Simulation summary

At the LAK on r2SCAN geometries level, a Zn atom (bonded to 4 O; to 5 O without the defect; 2.50 Å from the defect) at an O vacancy (charge 0; the missing O was bonded to 1 In, 2 Ga and 1 Zn; nearest metals Ga at 1.6 Å, In at 2.1 Å, Ga at 2.2 Å, Zn at 2.5 Å and Ga at 2.9 Å) in low-density a-InGaZnO4 (ρ = 4.75 g/cm³) (remark: such values missed their lab check; a learned potential made the glass) shows an electric quadrupole interaction constant C_Q(⁶⁷Zn) of -23.4 MHz.